Calculated properties

Crystal, Space group, System, Method, Result
GaInTi2, P4/mmm, -, WC, lowest optical phonon at the zone centre (negative if imaginary) 104.0 cm⁻¹
Zn3Au2Ni, P4/mmm, -, HSE06, lowest optical phonon at the zone centre (negative if imaginary) 53.47 cm⁻¹
BiZr2NaTe2, R-3m, at 4.5 gigapascals, PBEsol, lowest optical phonon at the zone centre (negative if imaginary) 81.13 cm⁻¹
AlHf2, P-62m, in the Ti2Al lattice, HSE06, lowest optical phonon at the zone centre (negative if imaginary) 128.5 cm⁻¹
Zn2KBO3Cl2, R32, under biaxial strain of +0.75% in the (0001) plane, r2SCAN, lowest optical phonon at the zone centre (negative if imaginary) 44.24 cm⁻¹
ZrTi4VN6, R3, -, PET-OMat-S (machine-learned potential), lowest optical phonon at the zone centre (negative if imaginary) 174.0 cm⁻¹
CoB, Pnma, +1.5% biaxial strain in the (010) plane, PBEsol, lowest optical phonon at the zone centre (negative if imaginary) 199.7 cm⁻¹
CoPtSi, F-43m, -, PBEsol, lowest optical phonon at the zone centre (negative if imaginary) 232.8 cm⁻¹; electron-phonon coupling constant λ 0.145; electrons' mean free path at 300 K 21.87 nm
cubic titanium disulphide, -, +6.75% shear deformation between [110] and [001], PET-OMat-S (machine-learned potential), lowest optical phonon at the zone centre (negative if imaginary) -83.33 cm⁻¹
Ca3BeN2O, P4/mmm, -, HSE06, lowest optical phonon at the zone centre (negative if imaginary) 127.9 cm⁻¹
CuCs5O2Te, P4/mmm, -, PET-OMat-S (machine-learned potential), lowest optical phonon at the zone centre (negative if imaginary) 30.66 cm⁻¹
BaZn2Al2, P4/mmm, -, HSE06, lowest optical phonon at the zone centre (negative if imaginary) 116.0 cm⁻¹
NiAs-type titanium(II) selenide, -, under biaxial strain of +2% in the (11-20) plane, HISS, lowest optical phonon at the zone centre (negative if imaginary) 170.6 cm⁻¹
2H-vanadium(IV) telluride, -, -, rVV10, lowest optical phonon at the zone centre (negative if imaginary) 21.27 cm⁻¹
HfBa2Se4, I4/mmm, "(001) in-plane biaxial strain of +1.5%, no out-of-plane cell relaxation", PET-OMAD-S+D3(BJ) (machine-learned potential), lowest optical phonon at the zone centre (negative if imaginary) 25.38 cm⁻¹
BiY2O2, I4/mmm, -, r2SCAN, lowest optical phonon at the zone centre (negative if imaginary) 58.58 cm⁻¹